Computed values

- FeCoPt2O6 [Cmmm]: r2SCAN-L (remark: doubtful: it includes the strain energy of another functional's geometry) excess enthalpy over a mechanical mixture of Cmmm CoPtO3 and Cmmm FePtO3 -13.17 meV atom⁻¹